DFT results

Q: What does DFT-LDA give for β-PbO in Pbcm (+1% biaxial strain in the (100) plane)?
A: The energy relative to the unstrained cell is 1.258 meV/atom and the mean in-plane stress, positive in tension is 1.079 GPa.